Calculated properties

InS, ultrathin sheet / PBEsol / ionization energy: 6.4 eV
HfZrS₄, ultrathin sheet, uniaxial strain εxx = +1.6%, x ∥ shortest lattice vector / HSE06@PBE / ionization energy: 6.9 eV
BiSb₃Te₆, ultrathin sheet / PBE / ionization energy: 5.1 eV
ScSbSeSTe, ultrathin sheet, isotropic in-plane strain of +1% / LDA (remark: doubtful) / ionization energy: 6.4 eV
Sn₃PbS₂Se₂, ultrathin sheet, isotropic in-plane strain of -0.75% / PBE0@PBE (remark: doubtful) / ionization energy: 4.9 eV
Sb₂Te₃, ultrathin sheet, ε = +1.6% along the shortest lattice translation, zero transverse strain / LDA / ionization energy: 5.1 eV
WMoS₂Se₂, ultrathin sheet / r2SCAN / ionization energy: 5.7 eV
B₂PN, ultrathin sheet, isotropic in-plane strain of -3% / AM05 / ionization energy: 4.5 eV